First-principles data

periclase (MgO), oxygen vacancy, charge +1, spin 1/2, about Oh symmetry, nucleus: Mg with 6 O at 2.09 to 2.14 Å, 2.91 Å from the atom with the most spin, mean of 24 alike by r2SCAN on HSE06 geometries (remark: the isotropic part lacks core polarization) => A$_{iso}$(²⁵Mg) -0.43 MHz, axial component b of the ²⁵Mg hyperfine tensor (A$_∥$ = A$_{iso}$ + 2b) -0.05 MHz